1. RbBa2TaO5 [Immm]: GGA-PBEsol elastic-constant Debye temperature TD 301.0 K